DFT results

Mg on Hf's site next to interstitial H in HfZrO4 in Pc (net spin 1 μB at charge +2 and 0 μB at charge +1, in a metastable form at charge +1) was studied in HISS (remark: such values missed their lab check), where its emission width at 0 K (electron capture at charge +2) equals 0.57 eV.
The vacancy-Al pair (V_{Ga}–Al_{Ga}) in indium gallium zinc oxide in P2/m, no. 10 (ordered cations, spin moment of 0 μB in the -1 charge state and 1 μB in the -2 charge state, with the -1 state in a metastable geometry) was studied in HSE06 (remark: one charge is never the lowest (negative U); a lower electronic state was found; such values missed their lab check), where its emission width at 0 K (electron capture at charge -1) equals 0.38 eV.
A vanadium-for-Zr substitution in monoclinic zirconium(IV) oxide in P21/c, no. 14 (M_tot = 0 μ_B at q = +1, M_tot = 1 μ_B at q = 0) was studied in HISS (remark: such values missed their lab check), where its emission width at 0 K (electron capture at charge +1) equals 0.63 eV.
Ag on In's site in bixbyite In2O3 in Ia-3 (on the In site with 6 O neighbours at a mean 2.18 Å, net spin 1 μB at charge +1 and 0 μB at charge 0, in a metastable form at charge 0) was studied in DD-r²SCAN (remark: a lower electronic state was found; the host also self-traps holes; such values missed their lab check), where its emission width at 0 K (hole capture at charge 0) equals 0.42 eV.